DFT results

LDA gives Mn substituting for Sn (site 2 of 6) in Sn3Ge4 [P1] (1 in 12) a mean density of states in a window of roughly ±0.4 eV centred on EF of 0.175 states/eV per atom, a degree of spin polarisation around EF of 17.42 %, a net spin magnetic moment per cell of 3.488 μB and a largest local magnetic moment (spin contribution) of 4.061 μB. GGA-PBEsol gives neutral V_O (site 2 of 3) in SrCaGa₄O₈ [#44] (28-atom cell, chemical potentials of the pure elements) an energy of formation of 3.65 eV. optB88-vdW predicts that the (001) surface of Ba2Si [Pnma] (19.9 Å film) (remark: doubtful: it includes the strain energy of another functional's geometry) has a surface energy per unit area of 0.51 J/m². GGA-PBEsol gives neutral Bᵢ in PdCo₇Si₂Ge₂ [#6] (cell size N_atoms = 24) a mean density of states in a window of roughly ±0.4 eV centred on EF of 0.836 states/eV per atom, a degree of spin polarisation around EF of -17.58 %, a net spin magnetic moment per cell of 4.893 μB and a largest local magnetic moment (spin contribution) of 0.593 μB. WC gives the (112̄0) surface plane of CsLiTeCl₆ [#149] (6.6 Å thick) (remark: doubtful: it includes the strain energy of another functional's geometry) a surface energy per unit area of 0.20 J/m². r²SCAN predicts that neutral V_Zn in Pt₉Zn₂In [#123] (24-atom cell, chemical potentials of the pure elements) has an energy of formation of 2.23 eV. r²SCAN gives Ir₄NbSn₇ [#227] (two solute atoms far from each other) (remark: doubtful) a mean density of states in a window of roughly ±0.4 eV centred on EF of 0.378 states/eV per atom and a binding energy Eb of the defect pair (negative for attraction) of 0.513 eV. PET-OMat-S (machine-learned potential) predicts that Gd₃Pd₃CdSn₂ [#38] has a V/N of 22.6 Å3/atom.